Nb3Ni3C (Fd-3m): theory against experiment

Lattice constant a. Measurements give 11.698 Å (eta (filled Ti2Ni type)). Calculations give 11.39 Å with DFT (PBE).